Calculated properties

Crystal  System  Method  Remark  Result
NiSi grown by thermal ALD on Ni/Si-terminated NiSi(111) with sequential pulses of Ni(Me-AMD)2 and then SiH2Cl2  doses: 10 Pa for 2 s then 100 Pa for 10 s, with 5 s purges, Me-amd: N,N'-dimethylacetamidinate  a mean-field microkinetic model on optB88-vdW//rev-vdW-DF2 (worse than guessing on published processes)  this model missed its lab check; growth from the precursor alone may be false; the precursor already loosens a ligand as it lands; the model has no sink for the precursor's carbon, so any that stays limits growth; unlimited, CVD-like growth from an endless supply of gas, off the film's composition, with solid C favoured; not yet steady  net growth per cycle of nickel at a deposition temperature of 200 °C 0.62 atoms/nm²; net growth per cycle of silicon at a deposition temperature of 200 °C 0.00 atoms/nm²
thermal ALD of Ni2Si on Ni-terminated δ-Ni2Si(100) (axes b < a < c) from NiCp(NO), then SiH3Cl  doses: 10 Pa for 2 s then 100 Pa for 10 s, with 5 s purges  a mean-field microkinetic model on RPBE//rev-vdW-DF2 (worse than guessing on published processes)  this model missed its lab check; the precursor already loosens a ligand as it lands; the model has no sink for the precursor's carbon, so any that stays limits growth; some by-products' volatility is assumed; saturation is unsure, as dense layers rebuild the surface; no growth of Ni2Si, with solid SiC favoured; that may be false, as this functional puts deposition too far uphill; not yet steady  net growth per cycle of nickel at a deposition temperature of 100 °C 0.00 atoms/nm²; net growth per cycle of silicon at a deposition temperature of 100 °C 0.00 atoms/nm²; net growth per cycle of nickel at a deposition temperature of 200 °C 0.00 atoms/nm²; net growth per cycle of silicon at a deposition temperature of 200 °C 0.00 atoms/nm²
three-step thermal ALD of NiSi2 with Ni(PF3)4, SiH4 and H2 pulses, in that order, on Si-terminated NiSi2(111)  doses: 10 Pa for 2 s then 100 Pa for 10 s then 100 Pa for 10 s, with 5 s purges  a mean-field microkinetic model on rev-vdW-DF2 (worse than guessing on published processes)  this model missed its lab check; no growth of NiSi2; that may be false, as this functional puts deposition too far uphill  net growth per cycle of nickel at a deposition temperature of 400 °C 0.00 atoms/nm²; net growth per cycle of silicon at a deposition temperature of 400 °C 0.00 atoms/nm²